Simulation summary

Q: What does MACE-MPA-0 (machine-learned potential) give for Mo2Fe3Co2Ni3 (Pc, monoclinic) (superlattice with a 2 + 2 repeat)?
A: The G_VRH is 72.52 GPa, the VRH Young's modulus is 191.6 GPa, the isotropic Poisson ratio (VRH) is 0.321, the longitudinal wave velocity of the polycrystalline aggregate is 5.476 km/s, the transverse sound velocity vt of the polycrystalline aggregate is 2.811 km/s and the ΘD (elastic) is 411.4 K.